DFT results

Cd2SbPS6 (Cm), sheet, 2 layers
functional: PBE+D3(BJ)
remark: doubtful
EA: 4.66 eV

monoclinic Hf1 Pt1 S2 Se2 (Pm, no. 6), two-dimensional crystal, number of layers: 1
functional: r2SCAN
remark: doubtful
EA: 5.22 eV

Ge1 Se1, two-dimensional crystal
functional: r2SCAN
EA: 3.18 eV

cubic ordered Sn₀.₅Ge₀.₅ (F4̄3m, no. 216), (110) slab, film thickness: 4.3 Å, termination: H
functional: PBEsol
EA: 3.39 eV

Ga2O3, (0001) film, about 9 Å thick, with Lu for the outermost Ga
functional: SCAN
EA: 1.06 eV

AlBAs2, (11-20) film, about 9 Å thick ({110} on the underlying cubic axes), with Sb for the outermost As
functional: WC
EA: 4.38 eV

rhombohedral ordered WSe₀.₂₅S₁.₇₅ (R3m, no. 160), two-dimensional crystal, 2-layer-thick film
functional: LDA
remark: doubtful
EA: 4.30 eV

rhombohedral SbI₃, two-dimensional crystal, 2-layer-thick film
functional: LDA
EA: 3.99 eV

trigonal Cd2 S3 Zn1 (P3m1, no. 156), (112̄0) slab, 4.1-Å-thick slab
functional: HSE06+D3(BJ)
EA: 3.40 eV

Ga2Al2SiO8 (C2/m), (001) surface, 14.9 Å film
functional: PBEsol
EA: 4.89 eV

Bi3SbS2Te4 (Cm), sheet, 2 layers
functional: rVV10
remark: doubtful
EA: 4.50 eV

rhombohedral ordered Hg₀.₅Zn₀.₅S (R3m, no. 160), (112̄0) slab, 7.9-Å-thick slab
functional: PBEsol
EA: 4.48 eV